## gaseous ReOF⁺, quartet, cation of: fluorooxorhenium
ωB97X-D3(BJ) results
Re Hirshfeld charge: 1.19 e
O Hirshfeld charge: -0.09 e
F Hirshfeld charge: -0.10 e
Re Hirshfeld spin population: 2.92
O Hirshfeld spin population: -0.01
F Hirshfeld spin population: 0.08

## gaseous ReF, name: rhenium monofluoride
ωB97X-D3(BJ) results
remark: a ground state's spin is unsure
Re Hirshfeld charge: 0.21 e
F Hirshfeld charge: -0.21 e
Re Hirshfeld spin population: 3.85
F Hirshfeld spin population: 0.15

## gaseous Re(OH)3, name: trihydroxorhenium
ωB97X-D3(BJ) results
Re Hirshfeld charge: 0.38 e
Hirshfeld partial charge of each hydroxide ligand: -0.12 e
Re Hirshfeld spin population: 1.76
integrated spin density per hydroxyl ligand (Hirshfeld partitioning): 0.08

## gaseous ReCl2⁻, quintet, anion of: rhenium dichloride
ωB97X-D3(BJ) results
Re Hirshfeld charge: -0.21 e
Hirshfeld charge on each Cl atom: -0.40 e
Re Hirshfeld spin population: 3.69
Hirshfeld spin on each Cl: 0.15

## gaseous ReO3(NH2)⁻, doublet, anion of: amidotrioxorhenium
ωB97X-D3(BJ) results
Re Hirshfeld charge: 0.57 e
least positive Hirshfeld charge at a single O center: -0.47 e
most positive oxygen Hirshfeld atomic charge: -0.45 e
Hirshfeld charge of the amido ligand: -0.19 e
Re Hirshfeld spin population: 0.60
minimum stockholder (Hirshfeld) spin population at an individual O atom: 0.02

## gaseous ReF3⁻, quartet, anion of: rhenium trifluoride
ωB97X-D3(BJ) results
Re Hirshfeld charge: -0.01 e
least positive Hirshfeld charge at a single F center: -0.33 e
most positive fluorine Hirshfeld atomic charge: -0.32 e
Re Hirshfeld spin population: 2.67
minimum stockholder (Hirshfeld) spin population at an individual F atom: 0.08
max. Hirshfeld spin on any one F atom: 0.12

## gaseous ReOBr, name: bromooxorhenium
ωB97X-D3(BJ) results
Re Hirshfeld charge: 0.35 e
O Hirshfeld charge: -0.24 e
Br Hirshfeld charge: -0.10 e
Re Hirshfeld spin population: 1.90
O Hirshfeld spin population: 0.02
Br Hirshfeld spin population: 0.08

## gaseous ReCl5⁻, quartet, anion of: rhenium pentachloride
ωB97X-D3(BJ) results
Re Hirshfeld charge: 0.35 e
least positive Hirshfeld charge at a single Cl center: -0.29 e
most positive chlorine Hirshfeld atomic charge: -0.18 e
Re Hirshfeld spin population: 2.28
minimum stockholder (Hirshfeld) spin population at an individual Cl atom: 0.14
max. Hirshfeld spin on any one Cl atom: 0.17

## gaseous ReO3⁻, singlet, anion of: rhenium trioxide
ωB97X-D3(BJ) results
Re Hirshfeld charge: 0.32 e
Hirshfeld charge on each O atom: -0.44 e

## gaseous ReOF5⁻, doublet, anion of: pentafluorooxorhenium
ωB97X-D3(BJ) results
Re Hirshfeld charge: 0.71 e
O Hirshfeld charge: -0.28 e
least positive Hirshfeld charge at a single F center: -0.31 e
most positive fluorine Hirshfeld atomic charge: -0.28 e
Re Hirshfeld spin population: 0.80
O Hirshfeld spin population: -0.06

## gaseous ReO3F⁺, doublet, cation of: fluorotrioxorhenium
ωB97X-D3(BJ) results
Re Hirshfeld charge: 1.21 e
least positive Hirshfeld charge at a single O center: -0.09 e
most positive oxygen Hirshfeld atomic charge: 0.03 e
F Hirshfeld charge: -0.06 e
Re Hirshfeld spin population: -0.07
minimum stockholder (Hirshfeld) spin population at an individual O atom: 0.11

## gaseous ReBr2, name: rhenium dibromide
ωB97X-D3(BJ) results
Re Hirshfeld charge: 0.43 e
Hirshfeld charge on each Br atom: -0.21 e
Re Hirshfeld spin population: 4.54
Hirshfeld spin on each Br: 0.23

## gaseous ReF5⁻, quartet, anion of: rhenium pentafluoride
ωB97X-D3(BJ) results
Re Hirshfeld charge: 0.54 e
least positive Hirshfeld charge at a single F center: -0.34 e
most positive fluorine Hirshfeld atomic charge: -0.29 e
Re Hirshfeld spin population: 2.43
minimum stockholder (Hirshfeld) spin population at an individual F atom: 0.07
max. Hirshfeld spin on any one F atom: 0.13

## gaseous Re(OH)4⁻, triplet, anion of: tetrahydroxorhenium
ωB97X-D3(BJ) results
remark: a ground state's spin is unsure
Re Hirshfeld charge: 0.17 e
lowest charge on any coordinated OH group from Hirshfeld population analysis: -0.33 e
highest Hirshfeld charge on an OH ligand: -0.25 e
Re Hirshfeld spin population: 1.65
minimum Hirshfeld Nα − Nβ for one hydroxo ligand: 0.04
maximum spin population on an individual hydroxide ligand from Hirshfeld analysis: 0.13

## gaseous ReO2Cl2, name: dichlorodioxorhenium
ωB97X-D3(BJ) results
Re Hirshfeld charge: 0.72 e
Hirshfeld charge on each O atom: -0.26 e
Hirshfeld charge on each Cl atom: -0.10 e
Re Hirshfeld spin population: 0.69
Hirshfeld spin on each O: 0.04
Hirshfeld spin on each Cl: 0.12

## gaseous ReCl5⁺, doublet, cation of: rhenium pentachloride
ωB97X-D3(BJ) results
Re Hirshfeld charge: 0.57 e
least positive Hirshfeld charge at a single Cl center: 0.06 e
most positive chlorine Hirshfeld atomic charge: 0.20 e
Re Hirshfeld spin population: 0.74
minimum stockholder (Hirshfeld) spin population at an individual Cl atom: -0.01
max. Hirshfeld spin on any one Cl atom: 0.07

## gaseous ReO(OH)⁻, doublet, anion of: hydroxooxorhenium
ωB97X-D3(BJ) results
Re Hirshfeld charge: -0.29 e
charge from Hirshfeld population analysis on the lone O bound to the central Re: -0.44 e
Hirshfeld (stockholder) charge of coordinated OH: -0.27 e
Re Hirshfeld spin population: 1.03
Hirshfeld atomic spin population of the lone oxygen atom on the central rhenium: -0.03
Hirshfeld Nα − Nβ for the hydroxo ligand: 0.00

## gaseous ReOCl, name: chlorooxorhenium
ωB97X-D3(BJ) results
Re Hirshfeld charge: 0.37 e
O Hirshfeld charge: -0.25 e
Cl Hirshfeld charge: -0.13 e
Re Hirshfeld spin population: 1.91
O Hirshfeld spin population: 0.01
Cl Hirshfeld spin population: 0.08

## gaseous Re(NMe2)⁻, sextet, anion of: (dimethylamido)rhenium
ωB97X-D3(BJ) results
Re Hirshfeld charge: -0.55 e
Hirshfeld charge on the NMe2 ligand: -0.45 e
Re Hirshfeld spin population: 4.78
Hirshfeld spin population on the dimethylamido ligand: 0.22

## gaseous ReH⁺, sextet, cation of: rhenium monohydride
ωB97X-D3(BJ) results
Re Hirshfeld charge: 0.98 e
H Hirshfeld charge: 0.02 e
Re Hirshfeld spin population: 4.99
H Hirshfeld spin population: 0.01